Computed values

Compound  Space group  System  Functional  Remark  Computed Eg [eV]  lab value
CoNiZn2  P4/mmm  -  LDA  -  0.0  -
tetragonal MoIr₃Al₂  #123  -  PBEsol  -  0.0  -
monoclinic scandium tantalate (ScTaO₄)  #15  -  HSE06  -  5.5  -
hexagonal Ge₃Si  #187  -  r2SCAN+SOC  -  0.3  -
rhombohedral KAgF₆  #166  at 4.5 GPa  r²SCAN  doubtful: two programs disagree under PBEsol  1.8  -
trigonal SrMoF₆  #149  +1.6% (11-20) biaxial strain, out-of-plane dimension fixed  HSE06  doubtful: the cells may differ in a second way, such as a distortion that only some of them made, so their differences needn't come from the stated change  2.4  -
monoclinic Ba₂Ca₂IBr₇  #8  constrained to the Sr₂Ca₂IBr₇ lattice  DD-r2SCANH  -  6.3  -
monoclinic Na₂YScSe₄  #10  -  r²SCAN  -  1.9  -
monoclinic Sr₆Ag₃AlSn₂  #5  +2% [001] uniaxial strain  sX-LDA  -  0.0  -
monoclinic Ba₄Hg₂BiAsSb₂  #6  -  r2SCAN0  -  1.1  -
orthorhombic LaZn  #74  -  PBEsol  -  0.0  LaZn (B2, Pm-3m): band gap 0 eV (a metal, no gap)
trigonal ScInAl₂O₆  #164  at 8 GPa  HSE06  -  5.0  -
Li2InBS4  I-4  -  rSCAN  -  3.5  -
monoclinic Pt₃Ag  #12  -  HSE06  -  0.0  -
YLuHgO2  I4mm  on the lattice of YLuAgO2  HSE06  -  0.0  -
monoclinic SrH₂PbO₂BrCl  #8  +3% [100] uniaxial strain  HSE06  -  4.3  -
monoclinic TaTiSi₄  #12  -  HISS  -  0.0  -
tetragonal TaZr₂C₃  #129  -  LDA  -  0.0  -
cubic SrCa₃O₄  #221  (001) biaxial strain, ε = +2%  r²SCAN  -  3.7  -
Ca2Ge2PAs3  C2  -  B3PW91  -  1.7  -
hexagonal Rb₃AgTe  #176  -  HSE06  -  0.0  -
rhombohedral Rh₂PtNiAl₄  #166  -  LDA  -  0.0  -
monoclinic ScAlN₂  #12  -  B3PW91  -  2.3  -
rhombohedral TiNbC  #166  -  PBEsol+DMFT  -  0.0  -
trigonal HgMg₃Se₃Te  #156  -  SOGGA  -  0.5  -
orthorhombic MgCd₂Hg₂S₅  #44  -  TASK  -  1.7  -
orthorhombic Ti₃InO  #65  -  LDA  -  0.0  -
monoclinic Li₂LaBiSeS₃  #6  -  HSE06  -  2.2  -
cuprite cuprous oxide  -  (111) biaxial strain, ε = +3%  WC  -  0.5  unstrained Cu2O (Pn-3m): band gap 2.1 eV (298 K)
rhombohedral Hf₂GaC  #160  -  HSE03  -  0.0  -
In4Se3S  R3m  +1% uniaxial strain along [11-20], other dimensions held  HSE06+D3(BJ)  -  1.2  -
Sn2C  I-4m2  -  HSE06  -  0.0  -